Calculated properties

When antipolar Pbca-Hf₀.₅Zr₀.₅O₂ with 6.25% of the host cations replaced by calcium and 3.12% of the oxygen sites left vacant to compensate (epitaxially strained to the (001) plane of the polar phase at +2% biaxial strain, in its own lowest-energy orientation, single Hf₁₅Zr₁₅Ca₂O₆₂ SQS) is calculated with DFT-PBEsol (remark: not checked against measurements), the shortest edge of the pseudocubic cell is 4.943 Å, the middle edge of the pseudocubic cell is 5.140 Å and the longest edge of the pseudocubic cell is 5.354 Å.
When polar orthorhombic ZrO₂ (space group 29) with a cation-site Sn fraction of 6.25% (epitaxially strained to the (111) plane of the polar phase at -2% biaxial strain, in its own lowest-energy orientation, single Zr₃₀Sn₂O₆₄ SQS) is calculated with DFT-PBEsol (remark: not checked against measurements), the shortest edge of the pseudocubic cell is 5.018 Å, the middle edge of the pseudocubic cell is 5.032 Å and the longest edge of the pseudocubic cell is 5.216 Å.
We ran DFT (LDA) on antipolar o-HfO₂ (Pbca) with Sn substituted at 6.25% of the cation sites (epitaxially strained to the (001) plane of the polar phase at +2% biaxial strain, in its own lowest-energy orientation, single Hf₃₀Sn₂O₆₄ SQS) (remark: not checked against measurements) and found that its shortest edge of the pseudocubic cell is 4.871 Å, its middle edge of the pseudocubic cell is 5.077 Å and its longest edge of the pseudocubic cell is 5.290 Å.
We ran DFT (LDA) on antipolar orthorhombic (Pbca) HfO2 with La on 6.25% of the cation sites and Nb on 6.25% of the cation sites (clamped to the polar phase's (001) plane at +2% biaxial strain, in its own lowest orientation, one quasi-random Hf28La2Nb2O64 cell) (remark: not checked against measurements) and found that its shortest edge of the pseudocubic cell is 4.905 Å, its middle edge of the pseudocubic cell is 5.118 Å and its longest edge of the pseudocubic cell is 5.307 Å.
We ran DFT (r2SCAN) on HfO₂ in the orthorhombic Pbcn structure with 6.25% Si and 6.25% Ti substitution on the cation sublattice (fully relaxed Hf₂₈Si₂Ti₂O₆₄ supercell, one special quasi-random structure) (remark: not checked against measurements) and found that its shortest edge of the pseudocubic cell is 4.851 Å, its middle edge of the pseudocubic cell is 5.143 Å and its longest edge of the pseudocubic cell is 5.649 Å.
We ran DFT (r2SCAN) on antipolar orthorhombic (Pbca) ZrO2 (clamped to the polar phase's (011) plane at -2% biaxial strain, in its own lowest orientation) (remark: not checked against measurements) and found that its shortest edge of the pseudocubic cell is 5.050 Å, its middle edge of the pseudocubic cell is 5.088 Å and its longest edge of the pseudocubic cell is 5.180 Å.
When non-polar orthorhombic (Pbcn) HfO2 with N on 3.12% of the anion sites and compensating vacancies on 1.56% of the O sites (clamping: polar-phase (001) plane at -2% biaxial strain, orientation: lowest in energy for this phase, cell: Hf₃₂O₆₁N₂) is calculated with DFT (r2SCAN) (remark: not checked against measurements), the shortest edge of the pseudocubic cell is 4.931 Å, the middle edge of the pseudocubic cell is 5.138 Å and the longest edge of the pseudocubic cell is 5.751 Å.
When monoclinic (P21/c) ZrO2 with Y on 3.12% of the cation sites and Cl on 1.56% of the anion sites (stress-free, one quasi-random Zr31YO63Cl cell) is calculated with DFT (r2SCAN) (remark: not checked against measurements), the shortest edge of the pseudocubic cell is 5.170 Å, the middle edge of the pseudocubic cell is 5.268 Å and the longest edge of the pseudocubic cell is 5.310 Å.
When non-polar orthorhombic (Pbcn) Hf0.5Zr0.5O2 with Y on 3.12% of the cation sites and H on 1.56% of the anion sites (stress-free, one quasi-random Zr16Hf15YO63H cell) is calculated with DFT-PBEsol (remark: not checked against measurements), the shortest edge of the pseudocubic cell is 4.969 Å, the middle edge of the pseudocubic cell is 5.194 Å and the longest edge of the pseudocubic cell is 5.671 Å.
When antipolar orthorhombic (Pbca) ZrO2 with Nd on 6.25% of the cation sites and compensating vacancies on 1.56% of the O sites (clamped to the polar phase's (111) plane at +2% biaxial strain, in its own lowest orientation, one quasi-random Zr30Nd2O63 cell) is calculated with DFT (r2SCAN) (remark: not checked against measurements), the shortest edge of the pseudocubic cell is 5.125 Å, the middle edge of the pseudocubic cell is 5.170 Å and the longest edge of the pseudocubic cell is 5.330 Å.
We ran DFT (LDA) on antipolar Pbca-HfO₂ with 6.25% of the host cations replaced by gadolinium and 1.56% of the oxygen sites left vacant to compensate (epitaxially strained to the (111) plane of the polar phase at +1% biaxial strain, in its own lowest-energy orientation, single Hf₃₀Gd₂O₆₃ SQS) (remark: not checked against measurements) and found that its shortest edge of the pseudocubic cell is 5.025 Å, its middle edge of the pseudocubic cell is 5.046 Å and its longest edge of the pseudocubic cell is 5.202 Å.
When polar orthorhombic (Pca21) ZrO₂ with Ba on 6.25% of the cation sites and compensating vacancies on 3.12% of the O sites (epitaxially strained to the (111) plane of the polar phase at 0% biaxial strain, in its own lowest-energy orientation, single Zr₃₀Ba₂O₆₂ SQS) is calculated with r2SCAN+rVV10 (remark: not checked against measurements), the shortest edge of the pseudocubic cell is 5.053 Å, the middle edge of the pseudocubic cell is 5.141 Å and the longest edge of the pseudocubic cell is 5.317 Å.
When non-polar orthorhombic (Pbcn) Hf0.5Zr0.5O2 with Se on 6.25% of the anion sites (fully relaxed Hf₁₆Zr₁₆O₆₀Se₄ supercell, one special quasi-random structure) is calculated with DFT (r2SCAN) (remark: not checked against measurements), the shortest edge of the pseudocubic cell is 5.055 Å, the middle edge of the pseudocubic cell is 5.293 Å and the longest edge of the pseudocubic cell is 5.764 Å.
We ran r2SCAN+rVV10 on HfO₂:Ce (12.5 cat%) in the monoclinic P21/c phase (epitaxially strained to the (001) plane of the polar phase at -2% biaxial strain, in its own lowest-energy orientation, single Hf₂₈Ce₄O₆₄ SQS) (remark: not checked against measurements; the monoclinic phase is strongly distorted) and found that its shortest edge of the pseudocubic cell is 4.971 Å, its middle edge of the pseudocubic cell is 5.167 Å and its longest edge of the pseudocubic cell is 5.441 Å.
When non-polar orthorhombic (Pbcn) HfO2 with Mg on 3.12% of the cation sites, compensating vacancies on 1.56% of the O sites and uncompensated vacancies on 1.56% of the O sites (stress-free, one quasi-random Hf31MgO62 cell) is calculated with r2SCAN+rVV10 (remark: not checked against measurements), the shortest edge of the pseudocubic cell is 4.910 Å, the middle edge of the pseudocubic cell is 5.192 Å and the longest edge of the pseudocubic cell is 5.680 Å.
When polar orthorhombic (Pca21) Hf₀.₅Zr₀.₅O₂ with Gd on 6.25% of the cation sites and compensating vacancies on 1.56% of the O sites (epitaxially strained to the (001) plane of the polar phase at +2% biaxial strain, in its own lowest-energy orientation, single Hf₁₅Zr₁₅Gd₂O₆₃ SQS) is calculated with DFT (LDA) (remark: not checked against measurements), the shortest edge of the pseudocubic cell is 4.950 Å, the middle edge of the pseudocubic cell is 5.115 Å and the longest edge of the pseudocubic cell is 5.317 Å.